Calculated properties

| Compound | Space group | System | Theory | Result |
|---|---|---|---|---|
| Mg5Rh2 | P63/mmc | (10-11) surface, ending in Mg over Mg and 2 Rh and, on the other side, ending in Mg over 2 Rh | r2SCAN meta-GGA | γ_avg 1.17 J/m²; tensile surface stress averaged over both faces and all in-plane directions 0.5 N/m |
| Sr₃LaP₃ (110) | #198 | top layer P, then Sr₂P | r2SCAN+rVV10 | P surface-atom displacement along the outward normal, referenced to the slab center -0.23 angstrom |
| YbSn3 | Pm-3m | (110) surface, ending in half a plane of YbSn over 2 Sn | r2SCAN meta-GGA | specific surface energy 0.64 J/m² |
| Bi₂Cu₃O₈ (100) | #14 | top layer O, then O and Bi | r2SCAN meta-GGA | vacuum work function 6.40 eV |